Simulation summary

formula; symmetry; case; method; result
Cu; No. 225; foreign In atom on the (111) crystal face, surface: vicinal (332) (unreconstructed), step: B (close-packed, triangular microfacet), terrace width: 11.7 Å, line density: 1 In/7.6 Å of step, site: substitutional In_Cu (top layer, step foot); DFT (PBEsol); "vertical distance above the unrelaxed step edge -1.83 Å; Δx from the unrelaxed step edge (+x towards the lower terrace) 0.91 Å; nearest In–Cu separation 2.55 Å"
Ru; No. 194; atomic hydrogen adsorbed on the (0001) surface, unreconstructed, with the B step (close-packed, with a triangular microfacet), on the vicinal (01-19) surface with terraces 10.5 Å wide on average, between A and B steps in turn, one H per 8.1 Å of step, with H at the step, bonded to 1 Ru of the terrace, 2 Ru of the step's foot and 1 Ru of the step's edge; DFT (PBEsol); "vertical distance above the unrelaxed step edge -0.94 Å; Δx from the unrelaxed step edge (+x towards the lower terrace) 1.65 Å; nearest H–Ru separation 1.93 Å"
Ni; No. 225; foreign Cd atom on the (100) crystal face, unreconstructed vicinal (9 -1 1) surface, steps along [011], terrace width 11.0 Å, one Cd per 7.3 Å of step length, Cd substituting for a step-edge Ni atom; DFT (PBEsol); "vertical distance above the unrelaxed step edge 0.39 Å; Δx from the unrelaxed step edge (+x towards the lower terrace) 0.10 Å; nearest Cd–Ni separation 2.57 Å"
Mo; No. 229; atomic nitrogen adsorbed on the (110) surface, unreconstructed, with the step along [1-11], on the vicinal (5 4 -1) surface with terraces 11.5 Å wide, one N per 8.1 Å of step, with N at the step, bonded to 1 Mo of the terrace, 2 Mo of the step's foot and 1 Mo of the step's edge; DFT (PBEsol); "vertical distance above the unrelaxed step edge -0.92 Å; Δx from the unrelaxed step edge (+x towards the lower terrace) 2.10 Å; nearest N–Mo separation 2.04 Å"
Pt; No. 225; atomic oxygen adsorbed on the (111) surface, O adsorbed at the close-packed B step (triangular microfacet), coordinated to 2 Pt at its upper edge and 1 at its base, one adsorbate every 8.3 Å along the step, unreconstructed stepped (332) with 12.8 Å wide terraces; DFT (PBEsol); "vertical distance above the unrelaxed step edge -0.06 Å; Δx from the unrelaxed step edge (+x towards the lower terrace) 1.03 Å; nearest O–Pt separation 2.00 Å"
Ag; No. 225; atomic chlorine adsorbed on the (111) surface, Cl adsorbed in a threefold fcc hollow at the close-packed B step (triangular microfacet), coordinated to 2 edge and 1 terrace Ag, one adsorbate every 8.6 Å along the step, unreconstructed stepped (332) with 13.2 Å wide terraces; DFT (PBEsol); "vertical distance above the unrelaxed step edge 1.86 Å; Δx from the unrelaxed step edge (+x towards the lower terrace) -0.59 Å; nearest Cl–Ag separation 2.53 Å"
Rh; No. 225; atomic oxygen adsorbed on the (111) surface, O adsorbed in a threefold fcc hollow at the close-packed B step (triangular microfacet), coordinated to 2 edge and 1 terrace Rh, one adsorbate every 8.0 Å along the step, unreconstructed stepped (332) with 12.3 Å wide terraces; DFT (PBEsol); "vertical distance above the unrelaxed step edge 1.22 Å; Δx from the unrelaxed step edge (+x towards the lower terrace) -0.75 Å; nearest O–Rh separation 1.98 Å"